PtSSe, sheet, two layers, parallel, Se over Pt by DFT (LDA) (remark: doubtful) → CBM depth below vacuum 5.57 eV
zirconium disulfide, nanosheet by PBE+D3(BJ) → CBM depth below vacuum 5.29 eV
MoSeTe, sheet, two layers, turned 180°, Te over Mo by DFT-r2SCAN (remark: doubtful) → CBM depth below vacuum 5.00 eV
Bi2SeTe2, nanosheet, two layers, turned 180°, Te over Te by r2SCAN+D3(BJ) (remark: doubtful) → CBM depth below vacuum 5.12 eV